DFT results

Crystal & System & Functional & Remark & Result \\
\hline
SnS-structured monolayer PbSe & polar input structure, geometry optimized & r2SCAN+rVV10 & not checked against measurements; it has no polar well & armchair lattice constant 4.364 Å; lattice parameter in the zigzag direction 4.364 Å; thickness t between the top and bottom planes of atoms 2.82 Å; in-plane polar displacement of the cations along the armchair (AC) direction -0.001 Å \\
an SnS-type monolayer of SnGeSeTe (Ge and Te above, Sn and Se below) & relaxed from a polar start & DFT (LDA) & not checked against measurements & armchair lattice constant 4.202 Å; lattice parameter in the zigzag direction 4.171 Å; thickness t between the top and bottom planes of atoms 2.87 Å; in-plane polar displacement of the cations along the armchair (AC) direction 0.124 Å; in-plane 2D electric polarization 158 pC/m; electrostatic potential step ΔV (upper minus lower vacuum) -0.311 V \\